1. gas-phase reaction [Sc(iPr)3]2 → 2 Sc(iPr)3: a collision-limit estimate on r²SCAN-D4//PBE0-D3(BJ) (remark: not checked against measurements) log10 of an upper bound on the high-pressure rate constant in s⁻¹ (200 °C) 2.0, log10 of an upper bound on the high-pressure rate constant in s⁻¹ (300 °C) 5.3, log10 of an upper bound on the high-pressure rate constant in s⁻¹ (400 °C) 7.6
2. gas-phase reaction Al(SiMe3)Cl2 → AlCl2 + SiMe3: a collision-limit estimate on CCSD(T)//PBE0-D3(BJ) (remark: not checked against measurements) log10 of an upper bound on the high-pressure rate constant in s⁻¹ (200 °C) -14.8, log10 of an upper bound on the high-pressure rate constant in s⁻¹ (300 °C) -9.0, log10 of an upper bound on the high-pressure rate constant in s⁻¹ (400 °C) -4.9
3. gas-phase reaction BH(NMe2)2 → BH(NMe2) + NMe2: a collision-limit estimate on ωB97M(2)//PBE0-D3(BJ) (remark: not checked against measurements) log10 of an upper bound on the high-pressure rate constant in s⁻¹ (200 °C) -32.3, log10 of an upper bound on the high-pressure rate constant in s⁻¹ (300 °C) -23.2, log10 of an upper bound on the high-pressure rate constant in s⁻¹ (400 °C) -16.8
4. gas-phase reaction ZrCl3(OEt) → ZrCl3 + OEt: a collision-limit estimate on PBE0-D3(BJ) (remark: not checked against measurements) log10 of an upper bound on the high-pressure rate constant in s⁻¹ (200 °C) -32.6, log10 of an upper bound on the high-pressure rate constant in s⁻¹ (300 °C) -23.6, log10 of an upper bound on the high-pressure rate constant in s⁻¹ (400 °C) -17.2
5. gas-phase reaction Pb(NEtMe)4 → Pb(NEtMe)3 + NEtMe: a collision-limit estimate on ωB97M-V//PBE0-D3(BJ) (remark: not checked against measurements) log10 of an upper bound on the high-pressure rate constant in s⁻¹ (200 °C) 8.4, log10 of an upper bound on the high-pressure rate constant in s⁻¹ (300 °C) 10.7, log10 of an upper bound on the high-pressure rate constant in s⁻¹ (400 °C) 12.2
6. gas-phase reaction Ta(NEt)(OiPr)3 → Ta(NEt)(OiPr)2 + OiPr: a collision-limit estimate on ωB97M-V//PBE0-D3(BJ) (remark: not checked against measurements) log10 of an upper bound on the high-pressure rate constant in s⁻¹ (200 °C) -32.0, log10 of an upper bound on the high-pressure rate constant in s⁻¹ (300 °C) -22.7, log10 of an upper bound on the high-pressure rate constant in s⁻¹ (400 °C) -16.2
7. gas-phase reaction PHMe2 → PMe2 + H: a collision-limit estimate on PBE0-D3(BJ) (remark: not checked against measurements) log10 of an upper bound on the high-pressure rate constant in s⁻¹ (200 °C) -18.7, log10 of an upper bound on the high-pressure rate constant in s⁻¹ (300 °C) -12.5, log10 of an upper bound on the high-pressure rate constant in s⁻¹ (400 °C) -8.2
8. the gas-phase reaction Hf(OMe)4(NH2Me) → Hf(OMe)4 + MeNH2: a collision-limit estimate on r²SCAN-D4//PBE0-D3(BJ) (remark: not checked against measurements) log10 of an upper bound on the high-pressure rate constant in s⁻¹ (200 °C) 9.7, log10 of an upper bound on the high-pressure rate constant in s⁻¹ (300 °C) 11.0, log10 of an upper bound on the high-pressure rate constant in s⁻¹ (400 °C) 11.9
9. gas-phase reaction [AgCl]2 → 2 AgCl: a collision-limit estimate on PBE0-D3(BJ) (remark: not checked against measurements) log10 of an upper bound on the high-pressure rate constant in s⁻¹ (200 °C) -2.5, log10 of an upper bound on the high-pressure rate constant in s⁻¹ (300 °C) 0.8, log10 of an upper bound on the high-pressure rate constant in s⁻¹ (400 °C) 3.2
10. gas-phase reaction HfI(OMe)3 → HfI(OMe)2 + OMe: a collision-limit estimate on r²SCAN-D4//PBE0-D3(BJ) (remark: not checked against measurements) log10 of an upper bound on the high-pressure rate constant in s⁻¹ (200 °C) -32.7, log10 of an upper bound on the high-pressure rate constant in s⁻¹ (300 °C) -23.5, log10 of an upper bound on the high-pressure rate constant in s⁻¹ (400 °C) -17.1
11. the gas-phase reaction BMeCl2 → BMeCl + Cl: a collision-limit estimate on ωB97M-V//PBE0-D3(BJ) (remark: not checked against measurements) log10 of an upper bound on the high-pressure rate constant in s⁻¹ (200 °C) -39.3, log10 of an upper bound on the high-pressure rate constant in s⁻¹ (300 °C) -29.4, log10 of an upper bound on the high-pressure rate constant in s⁻¹ (400 °C) -22.4
12. the gas-phase reaction ZnCl(Me-amd) → ZnCl + Me-amd, Me-amd: N,N'-dimethylacetamidinato: a collision-limit estimate on ωB97M-V//PBE0-D3(BJ) (remark: not checked against measurements; unsure, as CCSD(T) disagrees) log10 of an upper bound on the high-pressure rate constant in s⁻¹ (200 °C) -21.0, log10 of an upper bound on the high-pressure rate constant in s⁻¹ (300 °C) -14.1, log10 of an upper bound on the high-pressure rate constant in s⁻¹ (400 °C) -9.2
13. gas-phase reaction Ga(NMe2) → Ga + NMe2: a collision-limit estimate on PBE0-D3(BJ) (remark: not checked against measurements) log10 of an upper bound on the high-pressure rate constant in s⁻¹ (200 °C) -15.6, log10 of an upper bound on the high-pressure rate constant in s⁻¹ (300 °C) -10.0, log10 of an upper bound on the high-pressure rate constant in s⁻¹ (400 °C) -6.0
14. gas-phase reaction [WOF4]2 → 2 WOF4: a collision-limit estimate on CCSD(T)//PBE0-D3(BJ) (remark: not checked against measurements) log10 of an upper bound on the high-pressure rate constant in s⁻¹ (200 °C) 10.8, log10 of an upper bound on the high-pressure rate constant in s⁻¹ (300 °C) 12.1, log10 of an upper bound on the high-pressure rate constant in s⁻¹ (400 °C) 13.1
15. gas-phase reaction Ge(NEtMe)2 → Ge(NEtMe) + NEtMe: a collision-limit estimate on ωB97M-V//PBE0-D3(BJ) (remark: not checked against measurements) log10 of an upper bound on the high-pressure rate constant in s⁻¹ (200 °C) -10.4, log10 of an upper bound on the high-pressure rate constant in s⁻¹ (300 °C) -5.0, log10 of an upper bound on the high-pressure rate constant in s⁻¹ (400 °C) -1.2
16. gas-phase reaction [Sc(OiPr)3]2 → 2 Sc(OiPr)3: a collision-limit estimate on PBE0-D3(BJ) (remark: not checked against measurements) log10 of an upper bound on the high-pressure rate constant in s⁻¹ (200 °C) -7.8, log10 of an upper bound on the high-pressure rate constant in s⁻¹ (300 °C) -2.4, log10 of an upper bound on the high-pressure rate constant in s⁻¹ (400 °C) 1.4